Formula & Symmetry & Theory & Result \\
\hline
YNiAuIn & F-43m & r²SCAN & interband ε2 (0.5 eV) 95; interband ε2 (0.75 eV) 44; interband ε2 (1 eV) 23; interband ε2 (1.25 eV) 17; interband ε2 (1.5 eV) 17; interband ε2 (2 eV) 11 \\
LaNi4Ge2 & R-3m & r²SCAN & interband ε2 (0.5 eV) 71; interband ε2 (0.75 eV) 39; interband ε2 (1 eV) 26; interband ε2 (1.25 eV) 26; interband ε2 (1.5 eV) 20; interband ε2 (2 eV) 14 \\
GaCu$_3$Ca$_4$ & No. 25 & r²SCAN & interband ε2 (3 eV) 4.5; interband ε2 (5 eV) 3.2 \\
Ag$_4$Y$_5$Ca & No. 123 & r²SCAN & interband ε2 (0.5 eV) 101; interband ε2 (0.75 eV) 44; interband ε2 (1 eV) 25; interband ε2 (1.25 eV) 17; interband ε2 (1.5 eV) 13; interband ε2 (2 eV) 6.8 \\
SnAs$_3$ & No. 166 & r²SCAN & interband ε2 (0.5 eV) 12; interband ε2 (0.75 eV) 36; interband ε2 (1 eV) 13; interband ε2 (1.25 eV) 13; interband ε2 (1.5 eV) 14; interband ε2 (2 eV) 18 \\
Sc2CuAg3 & P4mm & r²SCAN & interband ε2 (0.5 eV) 18; interband ε2 (0.75 eV) 11; interband ε2 (1 eV) 15; interband ε2 (1.25 eV) 21; interband ε2 (1.5 eV) 16; interband ε2 (2 eV) 18 \\
In$_2$CoSc$_6$ & No. 189 & r²SCAN & interband ε2 (0.5 eV) 39; interband ε2 (0.75 eV) 23; interband ε2 (1 eV) 27; interband ε2 (1.25 eV) 22; interband ε2 (1.5 eV) 20; interband ε2 (2 eV) 15 \\
HfCu3Zn & P21/m & r²SCAN & interband ε2 (3 eV) 11; interband ε2 (5 eV) 8.4 \\
Fe2MnGa & F-43m & r²SCAN & interband ε2 (0.5 eV) 38; interband ε2 (0.75 eV) 31; interband ε2 (1 eV) 21; interband ε2 (1.25 eV) 17; interband ε2 (1.5 eV) 17; interband ε2 (2 eV) 15 \\
Sr3Pd4Zn2 & C2/m & r²SCAN & interband ε2 (3 eV) 8.2; interband ε2 (5 eV) 3.4 \\
Sr2Pd4SnSb3 & P-4m2 & r²SCAN & interband ε2 (3 eV) 5.9; interband ε2 (5 eV) 7.2 \\
ZnNi$_2$Nb & No. 123 & r²SCAN & interband ε2 (3 eV) 14; interband ε2 (5 eV) 10 \\